Computed values

r²SCAN + spin-orbit coupling run on Ba2CdPoO6 [Fm-3m, No. 225] finished: valence spin splitting = 0.00 meV, valence spin splitting coefficient α = 0.00 eV Å, conduction spin splitting = 0.00 meV, conduction spin splitting coefficient α = 0.00 eV Å
r²SCAN run on Rh-Au-Zn compound RhAuZn4 [Immm, No. 71] finished: electrons per atom (filled shells, Rh 4d) = 8.8, band centre from the Fermi level (filled shells, Rh 4d) = -2.40 eV, electrons per atom (filled shells, Au 5d) = 9.7, band centre from the Fermi level (filled shells, Au 5d) = -5.38 eV, electrons per atom (filled shells, Zn 3d) = 10, band centre from the Fermi level (filled shells, Zn 3d) = -7.91 eV